First-principles data

Crystal & Space group & Case & Method & Remark & Result \\
\hline
SnSi$_{5}$ & P3m1 & - & rSCAN & - & volume per atom 22 Å^3/atom \\
Hf$_{2}$TiS$_{6}$ & C2/m & +1% (001) biaxial strain & LDA & doubtful: the gap is so narrow that the bands may be crossed or inverted & calculated minimum direct energy gap 0.236 eV \\